At the r²SCAN level, BeNiP (space group Pnma) shows a shear modulus G of 66 GPa and a Young's modulus E of 172 GPa.
At the r²SCAN level, the (101) surface of SnGa₄Sb₂Se (space group I4̄2m) shows a surface energy σ of 0.61 J/m^2.
At the the study of a defect (r2SCAN, along one configuration coordinate) level, a vanadium atom occupying a Cu lattice site in GaIn₂Cu₃Se₆ (space group C2) shows a FWHM of the defect emission band at 300 K of 0.25 eV and a Huang-Rhys factor of the defect of 11.7.
According to r2SCAN+rVV10, Zr₂Te₃ (space group R3̄) (remark: with most of the surface rearranged) has an elongation ratio of the Wulff shape of 1.06, an ECS flatness of 1, a fractional area of the dominant set of symmetry-equivalent faces on the Wulff polyhedron of 38 %, a ⟨γ⟩_Wulff of 0.71 J/m^2, a ΔEf (5 nm particle) of -0.914 eV per atom and a sphericity of the Wulff shape of 0.92.